Calculated properties

Hf2NSe (P63/mmc)
functional: SevenNet-0 (machine-learned potential)
average volume per atom: 15.6 Å³/atom